DFT results

We ran r²SCAN on the 12 non-hydroxyl O atoms (those within 4 Å of the defect) at interstitial H (charge -1; as a hydroxyl; nearest metals Ga at 2.4 Å, In at 2.6 Å, In at 2.7 Å, Ga at 2.7 Å and Ga at 2.9 Å) in low-density a-InGaZnO4 (ρ = 5.53 g/cm³) (remark: not checked against measurements; a learned potential made the glass; metals trap two of the electrons, and in HSE06 such forms are almost never as stable as charge +1; without the cell's charged background, about 0.2 eV higher per unit of positive charge) and found that its mean O 1s ΔBE (initial state, same atoms, defective minus defect-free) is -0.13 eV.